Calculated properties

Pb3STe2 (#164) | r²SCAN (remark: doubtful: it includes the strain energy of another functional's geometry) | energy of formation -0.54 eV/atom
Sc2In2AlN5 (#8) | PBE (remark: doubtful: it includes the strain energy of another functional's geometry) | energy of formation -0.77 eV/atom
In2Ga2N3As (#156) | optB88-vdW (remark: doubtful: it includes the strain energy of another functional's geometry) | energy of formation -0.19 eV/atom
HfTi2O6 (#5) | PBEsol | energy of formation -3.12 eV/atom
MgZnSe2 (P3m1) | MACE-MPA-0 (machine-learned potential) | energy of formation -0.98 eV/atom
ZrRuPtSi2 (I-4m2) | PBE | energy of formation -0.86 eV/atom
Cd2HfPbO6 (#87) | RPBE (remark: doubtful: it includes the strain energy of another functional's geometry) | energy of formation -1.40 eV/atom
LiInNF (#160) | PET-MAD-S 1.6 (machine-learned potential) (remark: doubtful: it includes the strain energy of another functional's geometry) | energy of formation -1.27 eV/atom
AgSn (#194) | PET-OMAD-S (machine-learned potential) | energy of formation 0.01 eV/atom
NaCs3BrICl2 (P4/mmm) | PET-OMat-S (machine-learned potential) | energy of formation -1.80 eV/atom
YLuGaN3 (#156) | PET-OMAD-S (machine-learned potential) | energy of formation -1.17 eV/atom
HfTi3CN (#38) | PBE | energy of formation -0.98 eV/atom
CdHg2Zn3Se6 (#8) | LAK (remark: doubtful: it includes the strain energy of another functional's geometry) | energy of formation -0.56 eV/atom
rutile-type molybdenum dioxide | PBE | energy of formation -1.91 eV/atom; vs expt.: formation enthalpy = -130 kcal/mol (tetragonal, TiO2 type, 298 K)
SnWO5 (#38) | PBEsol | energy of formation -1.83 eV/atom
Sr3NCl3 (#221) | PET-OMat-S+D3(BJ) (machine-learned potential) | energy of formation -2.00 eV/atom
GaFeO3 (#148) | PBEsol | energy of formation -1.56 eV/atom
scandium tantalate (#30) | LDA (remark: doubtful: it includes the strain energy of another functional's geometry) | energy of formation -3.57 eV/atom
WMoS3Se (P3m1) | optB88-vdW | energy of formation -0.92 eV/atom
YInN2 (#65) | LDA (remark: doubtful: it includes the strain energy of another functional's geometry) | energy of formation -1.09 eV/atom
Ti3SSe5 (P3m1) | MACE-MPA-0 (machine-learned potential) (remark: doubtful: it includes the strain energy of another functional's geometry) | energy of formation -1.11 eV/atom
Ga2Al3As4Bi (#160) | SevenNet-0 (machine-learned potential) | energy of formation -0.33 eV/atom
stishovite (SiO2) (P42/mnm) | SevenNet-0 (machine-learned potential) | energy of formation -2.65 eV/atom; vs expt.: formation enthalpy = -874.4 kJ/mol, or -3.0207 eV/atom (stishovite, 298 K)
Mo4S2Se3Te3 (#156) | rVV10 | energy of formation -0.49 eV/atom